At the r2SCAN+rVV10 with HSE06 band edges level, a rhombohedral PtCoO2 (01-12)/tetragonal GeO2 (110) Schottky contact (remark: this method failed a lab check: a barrier's change between two metals on one substrate) shows a ΦBn of 0.0783 eV and a ΦBp of 3.67 eV. According to r2SCAN with HSE06 band edges, NbB2 on GaAs(001) (remark: this method failed a lab check: a barrier's change between two contacts on one III–V crystal; this method failed a lab check: a barrier's change between two nitrides or other such compounds on Si or Ge) has a ΦBn of 0.516 eV and a ΦBp of 0.710 eV. According to r2SCAN with HSE06 band edges, a VGe2 contact to Si (110) has a ΦBn of 0.333 eV and a ΦBp of 0.786 eV. According to r2SCAN+rVV10 with HSE06 band edges, P4/mmm Ba2Nb5O9(001) on F-43m AlSb(110) (remark: this method failed a lab check: a barrier's change between two metals on one substrate) has a ΦBn of 0.584 eV and a ΦBp of 0.970 eV. At the r2SCAN with hybrid band edges level, amorphous Y0.7Mg0.3O1.35 deposited on 4H-SiC (remark: a learned potential made the glass; this method failed a lab check: barrier for electrons) shows an electron injection barrier of -0.0890 eV. According to r2SCAN+rVV10 with HSE06 band edges, a hexagonal Ti2AlN (0001)/orthorhombic Ba3P4 (010) Schottky contact (remark: this method failed a lab check: a barrier's change between two metals on one substrate) has a ΦBn of 0.627 eV and a ΦBp of 0.443 eV. According to r2SCAN+rVV10 with HSE06 band edges, P63/mmc Zr(0001) on C2/c Ba2ZnO3(010) (remark: this method failed a lab check: a barrier's change between two metals on one substrate) has a ΦBn of 1.67 eV and a ΦBp of 2.80 eV. According to r2SCAN+rVV10 with HSE06 band edges, Fm-3m Ni(110) on Pm-3m CsCl(110), fit 2 (remark: this method failed a lab check: a barrier's change between two metals on one substrate) has a ΦBn of 2.23 eV and a ΦBp of 4.36 eV. At the r2SCAN+rVV10 with HSE06 band edges level, a cubic Pt (111)/rhombohedral RbNdO2 (10-14) Schottky contact, lattice match 3 (remark: this method failed a lab check: a barrier's change between two metals on one substrate; 4f levels left out) shows a ΦBn of 3.39 eV and a ΦBp of 1.40 eV. According to r2SCAN+rVV10 with HSE06 band edges, a cubic NdHg (110)/cubic La2Hf2O7 (110) Schottky contact (remark: this method failed a lab check: a barrier's change between two metals on one substrate; 4f levels left out) has a ΦBn of 1.40 eV and a ΦBp of 4.50 eV. According to r2SCAN+rVV10 with HSE06 band edges, a hexagonal Hf (0001)/hexagonal LiO (0001) Schottky contact (remark: this method failed a lab check: a barrier's change between two metals on one substrate) has a ΦBn of 3.31 eV and a ΦBp of 1.05 eV. According to r2SCAN+rVV10 with HSE06 band edges, Fd-3m Bi2Ir2O7(110) on P-4m2 AlInAs2(100) [zincblende (110)] (remark: this method failed a lab check: a barrier's change between two metals on one substrate) has a ΦBn of 0.963 eV and a ΦBp of 0.435 eV. According to r2SCAN+rVV10 with HSE06 band edges, a cubic Cu (100)/cubic HoN (100) Schottky contact (remark: this method failed a lab check: a barrier's change between two metals on one substrate; 4f levels left out) has a ΦBn of -0.178 eV and a ΦBp of 1.01 eV. At the r2SCAN+rVV10 with HSE06 band edges level, rock salt-type LiCl (001) covered by Ta (110) shows a ΦBn of 3.41 eV. According to r2SCAN+rVV10 with HSE06 band edges, a cubic YSb (100)/rhombohedral CaCN2 (01-12) Schottky contact (remark: this method failed a lab check: a barrier's change between two metals on one substrate) has a ΦBn of 2.27 eV and a ΦBp of 2.58 eV. At the r2SCAN+rVV10 with HSE06 band edges level, a cubic TbTe (100)/rhombohedral BaTiO3 (11-20) Schottky contact (remark: this method failed a lab check: a barrier's change between two metals on one substrate; 4f levels left out) shows a ΦBn of 0.208 eV and a ΦBp of 3.46 eV. At the r2SCAN with HSE06 band edges level, a CoAl contact to InGaAs2 (001) (remark: this method failed a lab check: a barrier's change between two contacts on one III–V crystal; this method failed a lab check: a barrier's change between two nitrides or other such compounds on Si or Ge) shows a ΦBn of -0.0736 eV and a ΦBp of 0.593 eV. According to r2SCAN+rVV10 with HSE06 band edges, zabuyelite-type Li2CO3 (001) covered by Pd (111) has a ΦBn of 4.48 eV. At the r2SCAN+rVV10 with HSE06 band edges level, a cubic Co2MnSi (110)/orthorhombic CaSnO3 (100) Schottky contact (remark: this method failed a lab check: a barrier's change between two metals on one substrate) shows a ΦBn of 0.205 eV and a ΦBp of 4.00 eV. At the r2SCAN+rVV10 with HSE06 band edges level, a rhombohedral Ni3S2 (10-11)/cubic AlP (110) Schottky contact (remark: this method failed a lab check: a barrier's change between two metals on one substrate) shows a ΦBn of 0.671 eV and a ΦBp of 1.59 eV. According to r2SCAN+rVV10 with HSE06 band edges, a hexagonal C (0001)/monoclinic In2Ge2O7 (010) Schottky contact (remark: this method failed a lab check: a barrier's change between two metals on one substrate) has a ΦBn of 0.790 eV and a ΦBp of 3.09 eV. At the r2SCAN+rVV10 with HSE06 band edges level, an orthorhombic Cr3C2 (001)/tetragonal InGaSb2 (100) [zincblende (110)] Schottky contact, lattice match 2 (remark: this method failed a lab check: a barrier's change between two metals on one substrate) shows a ΦBn of -0.187 eV and a ΦBp of 0.300 eV. At the r2SCAN+rVV10 with HSE06 band edges level, monolayer SnS on Mo(110) (remark: the sheet didn't stay whole; this method failed a lab check: a barrier's change between two contacts, against spectra) shows a ΦBn of 0.701 eV and a ΦBp of 1.44 eV. According to r2SCAN+rVV10 with HSE06 band edges, a hexagonal ScB2 (11-20)/tetragonal Ag2BaGeS4 (100) Schottky contact (remark: this method failed a lab check: a barrier's change between two metals on one substrate) has a ΦBn of 1.26 eV and a ΦBp of 0.366 eV.